[r2SCANh] TiZn16Sn7Si8P32 in P-4, tetragonal: formation energy = -0.36 eV/atom
[r2SCAN] Ga2PBr3 in I-42d: formation energy = -0.78 eV/atom
[r2SCAN] TiMoAl2Si2 in P4/mmm, tetragonal: formation energy = -0.23 eV/atom
[r2SCAN] Na2PtCuSn2 in P21/c, monoclinic: formation energy = -0.31 eV/atom
[HSE06] beta-SnWO4: formation energy = -1.84 eV/atom; vs experiment: SnWO4 (phase not stated): formation enthalpy -1163 kJ/mol (298 K)
[HSE06+D3] CdIn2SnN4 in I-42m, tetragonal: formation energy = 0.08 eV/atom
[r2SCAN] NaSc5Ir4Au2 in P4/mmm, tetragonal: formation energy = -0.95 eV/atom
[r2SCAN] K3LiPr4Pd24O32 in Imm2, orthorhombic: formation energy = -1.23 eV/atom
[r2SCAN] Li4Ir3Al5 in Imm2, orthorhombic: formation energy = -0.70 eV/atom
[r2SCAN+rVV10] beta-MnS: formation energy = -1.10 eV/atom; vs experiment: formation enthalpy -47.6 kcal/mol (β, sphalerite, 298 K)
[r2SCAN+rVV10] GeS in I4/m, tetragonal: formation energy = -0.22 eV/atom; vs experiment: GeS (orthorhombic, Pnma): formation enthalpy -69 kJ/mol
[r2SCAN] NaBe6Sc4Si12O36 in P6/m, hexagonal: formation energy = -3.12 eV/atom
[r2SCAN+rVV10] ZnInAsTe in R3m, rhombohedral: formation energy = -0.44 eV/atom
[r2SCAN+rVV10] LuScSb2 in R-3m, rhombohedral: formation energy = -1.17 eV/atom
[r2SCAN+U] Lu6CoV5O22(O2) in Imm2, orthorhombic: formation energy = -2.90 eV/atom
[r2SCAN+rVV10] Mg2Be6Te3Se5 in P1, triclinic: formation energy = -0.84 eV/atom
[r2SCAN+rVV10] Cs2PtTe3 in P21/m, monoclinic: formation energy = -0.88 eV/atom
[r2SCAN+U] Ni9Sc2O12 in C2/m, monoclinic: formation energy = -1.78 eV/atom
[r2SCAN+rVV10] AcAt3 in P63/m, hexagonal: formation energy = -1.54 eV/atom
[r2SCAN] Mn4Ni7Si6 in Im-3m, cubic: formation energy = -0.46 eV/atom
[r2SCAN+U] FeSbO3 in P21/c, monoclinic: formation energy = -1.53 eV/atom
[r2SCAN] Y2Co3Si6 in P-3m1, trigonal: formation energy = -0.66 eV/atom
[HSE06] Ca7La16Sn8GeO48 in R3, rhombohedral: formation energy = -2.84 eV/atom
[r2SCAN] TlTaF6 in R-3: formation energy = -3.21 eV/atom